DFT results

## the reaction CoCl2* → CoCl* + Cl* on Co/Si-terminated CoSi(100) precovered with 8.5 Cl per nm², 1.17 nm² cell
r²SCAN+rVV10//rev-vdW-DF2 results
remark: the same calculation in rev-vdW-DF2 missed its lab check on clean surfaces' barriers; the surface itself rearranges; the energy of spin polarization is rev-vdW-DF2's; the layer rearranges into a higher form than its reference, and a lower one may exist; an adsorbed state may be short-lived; the barrier may be too high, as the path starts above the reactants' lowest state; the products may have a lower form, or attract; only an estimate, as no saddle converged; the slab's lower magnetic state isn't used; may be off by tenths of an eV, from the treatment of spin
reverse E_a relative to isolated adsorbed products: 0.37 eV

## cleavage of SiHCl3* into SiHCl2* + Cl* on a δ-Ni2Si(100) slab (cell axes b < a < c) terminated by Ni and pre-covered by 13.4 Si per nm², 1.05 nm² of surface per periodic cell
optB88-vdW//rev-vdW-DF2 results
remark: the same calculation in rev-vdW-DF2 missed its lab check on clean surfaces' barriers; the surface itself rearranges
reverse E_a relative to isolated adsorbed products: 1.84 eV